Simulation summary

- quartz (silica) (space group P3_221), oxygen–oxygen complex (O_i–O_i), energetically preferred configuration in each charge state: HSE (remark: depends on the cell's size; not checked against measurements) rate of change with pressure of ET − EV for the (0/-1) level 2 meV/GPa, pressure coefficient of the energy separation from the (0/-1) level up to the CBM 104 meV/GPa